| crystal | space group | case | functional | remark | result |
|---|---|---|---|---|---|
| cubic Sc$_{2}$O$_{3}$ | - | N–vacancy defect pair (N$_{O}$–v$_{Sc}$) | hybrid DFT (HSE06) | shallow levels aren't counted | highest stable charge 4 e; lowest stable charge -4 e |
| YCr$_{2}$Si$_{2}$ | I4/mmm | (101) surface plane, outermost layer half a plane of Y, subsurface Cr | DFT (r2SCAN) | - | work function 3.17 eV |